According to r²SCAN+rVV10, the reaction Si-F + HF → Si-F + HF of one molecule with one Si-F bond in amorphous silicon oxyfluoride (SiOF) whose F atomic fraction is 7% (represented by Si36F8O68) (at one 1.58 Å bond picked for a low transition state, with the attacked Si bonded to F at 1.58, O at 1.60, O at 1.61 and O at 1.61 Å, and the leaving F to Si at 1.58 Å, the 2nd of 2 such, before the molecule comes) (remark: the glass is a bond-switching model) has a Bader charge of the attacked Si of 3.28 e and a Bader charge of the leaving F of -0.85 e. At the r²SCAN+rVV10 level, a freestanding (111)-oriented HfO2 thin film 5 cation layers thick, cut from the ferroelectric orthorhombic Pca2_1 phase (polar c axis, Cl⁻ adsorption on the positive face and H⁺ adsorption on the negative face, 1 of each per 45 Å² surface cell) (remark: not checked against measurements) shows a mean bond length of Cl bound to 2 cations (at the polarization's positive face) of 2.70 Å, a mean Bader charge of Cl bound to 2 cations (at the polarization's positive face) of -0.69 e, a mean bond length of O bound to 2 cations (at the polarization's positive face) of 1.99 Å, a mean Bader charge of O bound to 2 cations (at the polarization's positive face) of -1.26 e, a mean bond length of O bound to 3 cations (at the polarization's positive face) of 2.15 Å and a mean Bader charge of O bound to 3 cations (at the polarization's positive face) of -1.32 e. According to HSE06 hybrid DFT, interstitial O near the interface of amorphous Al2O3 on amorphous InGaZnO4 (2.3 Å into the amorphous InGaZnO4 from interface 1, bonded to 2 O at charge +2, bonded to 2 Ga + 1 Zn at charge -2) (remark: one site in one model; the defect moves or rebonds away from this site; not converged with the cell's size; this method missed its lab check) has an effective correlation energy U (charge 0) of 1.16 eV. At the r²SCAN+rVV10 level, the band of the bend of OH bonded to Si (2 modes per cell) at the reacting site before the step O-HfCl3* + H2O → O-HfCl2(OH)* + HCl (earlier: HfCl4 binds at O-H and loses Cl as HCl) on Q³ α-cristobalite SiO2(101) surface (4.9 SiOH nm⁻²) (in-plane cell area of 1.6 nm²) (remark: less sure, as it couples to atoms that were held) shows a share of the named motion in the band of 77 %.